First-principles data

HSE06 hybrid DFT run on monoclinic ordered Al₀.₅Ga₀.₅VO₄ in #8 finished: cell volume per atom = 11 A^3/atom
MACE-MPA-0 (machine-learned potential) run on monoclinic ordered Zn₀.₅Cd₀.₅Ga₂O₄ in #12 finished: K0 = 169 GPa
PET-MAD-S 1.6 (machine-learned potential) run on Mo5Sn in P2/m finished: cell volume per atom = 16 A^3/atom
PET-OMAD-S (machine-learned potential) run on trigonal zirconium molybdenum nitride Zr₅MoN₆ in #164 finished: cell volume per atom = 11 A^3/atom
PET-OMAD-S (machine-learned potential) run on cubic NiPd₃In₄ intermetallic in #229 finished: K0 = 129 GPa
SOGGA run on Ta2CdCl6 in C2/m (remark: doubtful: it includes the strain energy of another functional's geometry) finished: E_form = -1.0 eV atom⁻¹
DFT-LDA run on tetragonal lithium thiogallate (LiGaS₂) in #122 finished: harmonic mean of the directional hole effective masses = 0.563 m_e
PET-MAD-S 1.6 (machine-learned potential) run on Ga2InN2As in P3m1 finished: minimum optical phonon frequency ω_min at the Γ point (imaginary modes negative) = 73.53 1/cm